tetragonal Ni2TlSe2 (space group I4/mmm, no. 139), S atom occupying a Se lattice site, substitution level 1/10 | revTPSS | density of states within about 0.4 eV of the Fermi level: 0.973 states/eV per atom
triclinic Al13Os4 (space group P-1, no. 2), neutral Os-on-Al antisite defect (site 5 of 7), calculated in a cell of 34 atoms | r2SCAN | density of states within about 0.4 eV of the Fermi level: 0.223 states/eV per atom
C15 Au2Bi, Cd atom occupying an Au lattice site, x_Cd = 25% | LAK | density of states within about 0.4 eV of the Fermi level: 0.336 states/eV per atom
InGaSb2 (space group R3m), Pb substituting for Ga (site 1 of 2), 25% Pb | LDA | density of states within about 0.4 eV of the Fermi level: 0.188 states/eV per atom
rhombohedral CaAg (space group R-3m, no. 166) | WC | density of states within about 0.4 eV of the Fermi level: 0.681 states/eV per atom
InGaSe2 (space group P4/mmm) | rSCAN | density of states within about 0.4 eV of the Fermi level: 0.372 states/eV per atom
AlB2-type TiB2 (space group P6/mmm) | rSCAN | density of states within about 0.4 eV of the Fermi level: 0.123 states/eV per atom
CrN (space group I4/mmm), S substituting for N, 1 in 16 | r2SCAN+rVV10 | density of states within about 0.4 eV of the Fermi level: 0.149 states/eV per atom | spin polarisation near the Fermi level: 6.63 % | net spin moment of the cell: 0.523 μB | largest spin moment on one atom: 2.317 μB
Ta6InSn (space group Pm-3), neutral In vacancy, 32-atom cell | PBE | density of states within about 0.4 eV of the Fermi level: 1.142 states/eV per atom
orthorhombic BaSrHgBi2 (space group Ima2, no. 46) | revTPSS | density of states within about 0.4 eV of the Fermi level: 0.233 states/eV per atom
trigonal In6PAs3Sb2 (space group P3m1, no. 156), neutral As vacancy defect (site 1 of 3), calculated in a cell of 36 atoms | PBE | density of states within about 0.4 eV of the Fermi level: 0.452 states/eV per atom
RuCuAl4 (space group P4/mmm), neutral Ru vacancy, 24-atom cell | PBE | density of states within about 0.4 eV of the Fermi level: 0.422 states/eV per atom
hexagonal MoAs (space group P63/mmc, no. 194) | PBEsol | density of states within about 0.4 eV of the Fermi level: 0.477 states/eV per atom
C11b Cr2Al (space group I4/mmm, no. 139), Pb atom occupying an Al lattice site, substitution level 1/9 | PBEsol | density of states within about 0.4 eV of the Fermi level: 0.809 states/eV per atom
VSi3C4 (space group P3m1), neutral C vacancy (site 2 of 4), 32-atom cell | PBE | density of states within about 0.4 eV of the Fermi level: 0.258 states/eV per atom | spin polarisation near the Fermi level: 21.31 % | net spin moment of the cell: 3.997 μB | largest spin moment on one atom: 1.064 μB
monoclinic Mg5Al3 (space group C2, no. 5) | LAK | density of states within about 0.4 eV of the Fermi level: 0.395 states/eV per atom
trigonal TaWS3Te (space group P3m1, no. 156), neutral W-on-S antisite defect (site 2 of 3), calculated in a cell of 24 atoms | rev-vdW-DF2 | density of states within about 0.4 eV of the Fermi level: 0.411 states/eV per atom
trigonal TiTaNbC3 (space group P3m1, no. 156), P atom occupying a C lattice site (next to 3 Ta and 3 Ti), x_P = 16.7% | PBEsol | density of states within about 0.4 eV of the Fermi level: 0.375 states/eV per atom
tetragonal Hf2GaSb3 (space group P-4m2, no. 115) | r2SCAN+rVV10 | density of states within about 0.4 eV of the Fermi level: 0.351 states/eV per atom
SnPt2Se6 (space group P-3m1), neutral Sn-on-Pt antisite, 36-atom cell | r2SCAN+D3(BJ) (remark: doubtful: the average over energy may be far from the value at the Fermi level itself, and can even change the other way) | density of states within about 0.4 eV of the Fermi level: 0.108 states/eV per atom
trigonal ordered PtS0.4Se1.6 (space group P-3m1, no. 164), neutral Pt interstitial, calculated in a cell of 45 atoms | PBE+D3(BJ) | density of states within about 0.4 eV of the Fermi level: 0.303 states/eV per atom
WSiC2 (space group P3m1) | LAK | density of states within about 0.4 eV of the Fermi level: 0.355 states/eV per atom
orthorhombic Ti2NbCo8Al (space group Pmm2, no. 25) | r2SCAN (remark: doubtful) | density of states within about 0.4 eV of the Fermi level: 1.014 states/eV per atom | spin polarisation near the Fermi level: -27.15 % | largest spin moment on one atom: 1.538 μB
orthorhombic RuIrO4 (space group Cmmm, no. 65), Cl atom occupying an O lattice site (next to 2 Ir and 1 Ru), -1.5% biaxial strain in the (100) plane ({110} in the parent tetragonal cell), 1/16 doping | PBEsol | density of states within about 0.4 eV of the Fermi level: 0.507 states/eV per atom
tetragonal ordered Hf0.5Ti0.5N (space group P4/mmm, no. 123), vanadium atom occupying a Hf lattice site, substitution level 1/8 | PBEsol | density of states within about 0.4 eV of the Fermi level: 0.392 states/eV per atom
rhombohedral MgPtO2 (space group R-3m, no. 166), neutral Pt vacancy defect, calculated in a cell of 28 atoms | optB88-vdW | density of states within about 0.4 eV of the Fermi level: 0.820 states/eV per atom
orthorhombic CuSe2 (space group Pnnm, no. 58), S atom occupying a Se lattice site, x_S = 25% | PBEsol | density of states within about 0.4 eV of the Fermi level: 0.457 states/eV per atom
orthorhombic PdNiGeSi (space group Pmm2, no. 25), Cu atom occupying a Ni lattice site, x_Cu = 25% | PBE | density of states within about 0.4 eV of the Fermi level: 0.352 states/eV per atom
B27 TiSi, Sc atom occupying a Ti lattice site, x_Sc = 25% | RPBE | density of states within about 0.4 eV of the Fermi level: 0.505 states/eV per atom
tetragonal TiNbRu2 (space group P4/mmm, no. 123) | PBE | density of states within about 0.4 eV of the Fermi level: 0.821 states/eV per atom
MnFe3Pt2Ni2 (space group Pmmm), Pd substituting for Pt, 1 in 8 | PBEsol | density of states within about 0.4 eV of the Fermi level: 1.103 states/eV per atom | spin polarisation near the Fermi level: -32.77 % | net spin moment of the cell: 54.06 μB | largest spin moment on one atom: 2.999 μB
tetragonal NaFeAs (space group P4/nmm, no. 129) | PBE | density of states within about 0.4 eV of the Fermi level: 0.599 states/eV per atom